DFT results

amorphous HfO₂ with 6.7 OH/nm², trimethylindium adsorbed on a full inhibitor layer of butanethiol (bound by BuSH + OH* → C4H9S* + H2O; 3.3 per nm²), lateral cell area: 1.19 nm² by transition-state theory on HSE06-D3(BJ)//r2SCAN+rVV10 (remark: not checked against measurements; one patch of a glass that a learned potential made; with estimated vibrations) → Arrhenius activation energy of molecular desorption (250 °C) 0.94 eV, log10 of the rate constant of molecular desorption in s⁻¹ (150 °C) 7.8, log10 of the rate constant of molecular desorption in s⁻¹ (250 °C) 9.9, log10 of the rate constant of molecular desorption in s⁻¹ (350 °C) 11.4